gaseous SiH2I2, 10 Pa in 100 Pa of N2 by unimolecular rate theory on ωB97M(2)//PBE0-D3(BJ) (remark: the same calculation in ωB97M-V missed its lab check on main-group rates) → log10 of the total unimolecular decomposition rate constant in s⁻¹ at 100 °C, one-step channels -21.0, log10 of the total unimolecular decomposition rate constant in s⁻¹ at 200 °C, one-step channels -13.8, log10 of the total unimolecular decomposition rate constant in s⁻¹ at 300 °C, one-step channels -9.3, log10 of the total unimolecular decomposition rate constant in s⁻¹ at 400 °C, one-step channels -6.1, temperature needed for one-step unimolecular decomposition at a total rate of 0.01 s⁻¹ 605 °C
gaseous BH2Br, 10 Pa in 100 Pa of N2 by unimolecular rate theory on ωB97M-V//PBE0-D3(BJ) (remark: this method missed its lab check on main-group rates) → log10 of the total unimolecular decomposition rate constant in s⁻¹ at 100 °C, one-step channels -41.2, log10 of the total unimolecular decomposition rate constant in s⁻¹ at 200 °C, one-step channels -30.1, log10 of the total unimolecular decomposition rate constant in s⁻¹ at 300 °C, one-step channels -22.9, log10 of the total unimolecular decomposition rate constant in s⁻¹ at 400 °C, one-step channels -17.8
gaseous SiBr2(CH3)2, 10 Pa in 100 Pa of N2 by unimolecular rate theory on PBE0-D3(BJ) (remark: the same calculation in ωB97M-V missed its lab check on main-group rates; faster routes may be missing) → log10 of the total unimolecular decomposition rate constant in s⁻¹ at 100 °C, one-step channels -28.2, log10 of the total unimolecular decomposition rate constant in s⁻¹ at 200 °C, one-step channels -19.2, log10 of the total unimolecular decomposition rate constant in s⁻¹ at 300 °C, one-step channels -13.4, log10 of the total unimolecular decomposition rate constant in s⁻¹ at 400 °C, one-step channels -9.2, temperature needed for one-step unimolecular decomposition at a total rate of 0.01 s⁻¹ 650 °C
gaseous Al(N(CH3)2)Br2, 10 Pa in 100 Pa of N2 by unimolecular rate theory on CCSD(T)//PBE0-D3(BJ) (remark: the same calculation in ωB97M-V missed its lab check on main-group rates) → log10 of the total unimolecular decomposition rate constant in s⁻¹ at 100 °C, one-step channels -10.3, log10 of the total unimolecular decomposition rate constant in s⁻¹ at 200 °C, one-step channels -5.2, log10 of the total unimolecular decomposition rate constant in s⁻¹ at 300 °C, one-step channels -2.0, log10 of the total unimolecular decomposition rate constant in s⁻¹ at 400 °C, one-step channels 0.3, temperature needed for one-step unimolecular decomposition at a total rate of 0.01 s⁻¹ 300 °C
gaseous SiI(CH3)3, 10 Pa in 100 Pa of N2 by unimolecular rate theory on CCSD(T)//PBE0-D3(BJ) (remark: the same calculation in ωB97M-V missed its lab check on main-group rates; faster routes may be missing) → log10 of the total unimolecular decomposition rate constant in s⁻¹ at 100 °C, one-step channels -27.1, log10 of the total unimolecular decomposition rate constant in s⁻¹ at 200 °C, one-step channels -18.5, log10 of the total unimolecular decomposition rate constant in s⁻¹ at 300 °C, one-step channels -12.8, log10 of the total unimolecular decomposition rate constant in s⁻¹ at 400 °C, one-step channels -8.8, temperature needed for one-step unimolecular decomposition at a total rate of 0.01 s⁻¹ 655 °C
gaseous Al(CH3CH(CH2)CH3)2(N(CH3)2), 10 Pa in 100 Pa of N2 by unimolecular rate theory on ωB97M-V//PBE0-D3(BJ) (remark: this method missed its lab check on main-group rates) → log10 of the total unimolecular decomposition rate constant in s⁻¹ at 100 °C, one-step channels -6.1, log10 of the total unimolecular decomposition rate constant in s⁻¹ at 200 °C, one-step channels -2.0, log10 of the total unimolecular decomposition rate constant in s⁻¹ at 300 °C, one-step channels 0.7, log10 of the total unimolecular decomposition rate constant in s⁻¹ at 400 °C, one-step channels 2.6, temperature needed for one-step unimolecular decomposition at a total rate of 0.01 s⁻¹ 200 °C
gaseous Al(CH3CH(CH2)CH3)2(iPr-amd), 10 Pa in 100 Pa of N2, iPr-amd: N,N'-diisopropylacetamidinate by unimolecular rate theory on PBE0-D3(BJ) (remark: the same calculation in ωB97M-V missed its lab check on main-group rates) → log10 of the total unimolecular decomposition rate constant in s⁻¹ at 100 °C, one-step channels -13.1, log10 of the total unimolecular decomposition rate constant in s⁻¹ at 200 °C, one-step channels -7.6, log10 of the total unimolecular decomposition rate constant in s⁻¹ at 300 °C, one-step channels -3.9, log10 of the total unimolecular decomposition rate constant in s⁻¹ at 400 °C, one-step channels -1.4, temperature needed for one-step unimolecular decomposition at a total rate of 0.01 s⁻¹ 375 °C
gaseous Si(CH3)3(OH), 10 Pa in 100 Pa of N2 by unimolecular rate theory on PBE0-D3(BJ) (remark: the same calculation in ωB97M-V missed its lab check on main-group rates; faster routes may be missing) → log10 of the total unimolecular decomposition rate constant in s⁻¹ at 100 °C, one-step channels -22.4, log10 of the total unimolecular decomposition rate constant in s⁻¹ at 200 °C, one-step channels -15.0, log10 of the total unimolecular decomposition rate constant in s⁻¹ at 300 °C, one-step channels -10.1, log10 of the total unimolecular decomposition rate constant in s⁻¹ at 400 °C, one-step channels -6.7, temperature needed for one-step unimolecular decomposition at a total rate of 0.01 s⁻¹ 610 °C